compound  method  remark  lg(k_rev/s⁻¹) at 300 °C, site-normalised, unit coverages
the reaction TiCpCl2* → TiCl2* + (Cp)* on Si-terminated C54-TiSi2(111)  harmonic transition-state theory on r²SCAN+rVV10//rev-vdW-DF2  the same calculation in rev-vdW-DF2 missed its lab check on barriers; the surface itself rearranges; the saddle is mainly another motion than the bond's breaking  8.6